Computed values

The (110) surface of Fe5CoNi4 [P4/mmm] (7.0 Å film) was studied in HSE06 hybrid DFT (remark: doubtful), where its electron work function equals 4.23 eV.
Within BEEF-vdW, SrPdTe [P-6m2] is found to have a near-Fermi-level density of states (DOS, window half-width ≈ 0.4 eV) of 0.137 states/eV per atom.
ScMnRuSi2 (scandium manganese ruthenium silicide) [I-4m2, tetragonal] was studied in DFT (PBEsol), where its near-Fermi-level density of states (DOS, window half-width ≈ 0.4 eV) equals 0.531 states/eV per atom, its spin polarization ratio near the Fermi energy equals -10.86 %, its modulus of rigidity (Hill average) equals 71.06 GPa, its Young's modulus (Voigt–Reuss–Hill average) equals 186.1 GPa, its single-crystal elastic constant C11 equals 231.1 GPa and its single-crystal elastic constant C12 equals 127.2 GPa.
HfTiSnS6 (hafnium titanium tin sulfide) [Cm, monoclinic] was studied in TASK, where its electron effective mass m* equals 0.74 m₀.
Within r2SCAN meta-GGA, the (010) surface of ScZrZn2 [Cmcm] (4.7 Å film) is found to have an electron work function of 3.45 eV.
A neutral In vacancy in CaZnIn [Pnma] (24-atom cell) was studied in HSEsol, where its near-Fermi-level density of states (DOS, window half-width ≈ 0.4 eV) equals 0.372 states/eV per atom.
Within HSE06 hybrid DFT, the Ti-Al compound TiAl12 [Im-3, cubic] is found to have a computed energy band gap of 0.00 eV.
Within PET-OMat-S (machine-learned potential), a neutral Ca monovacancy in Ca6LaTe8 (calcium lanthanum telluride) [I4/mmm, tetragonal] (30-atom supercell, elemental reference states) is found to have an E_form of 5.41 eV.
Within r2SCAN meta-GGA, HAlTeO5 [C2/c, monoclinic] is found to have a formation energy from the elements of -1.66 eV per atom.
Within DFT-LDA, the Ag-Sn compound Ag8Sn [I4/mmm, tetragonal] is found to have a near-Fermi-level density of states (DOS, window half-width ≈ 0.4 eV) of 0.274 states/eV per atom.
Within DFT (PBEsol), a (100) film of BaMgAu2Zn (about 9 Å thick, with Pd for the outermost Au) is found to have a computed energy band gap of 0.00 eV.
Mg-site Cd in Mg-Hf-Pd compound Mg2HfPd9 [P4/mmm, tetragonal] (1 out of 4) was studied in DFT (PBEsol), where its near-Fermi-level density of states (DOS, window half-width ≈ 0.4 eV) equals 0.796 states/eV per atom.